Computed values

Q: What does LAK give for a neutral Si vacancy (site 2 of 2) in α-Si3N4 (P31c) (28-atom cell, N-rich) (remark: doubtful: it includes the strain energy of another functional's geometry)?
A: The ΔE_f is 8.38 eV.

Q: What does DFT-r2SCAN give for Ti substituting for V in VPt3 (Pm-3m) (25% Ti)?
A: The N(E) within ~0.4 eV of E_F is 0.747 states/eV per atom, the spin polarisation in the vicinity of the Fermi level is 55.60 %, the M_tot per cell is 4.507 μB and the largest local magnetic moment (spin contribution) is 1.698 μB.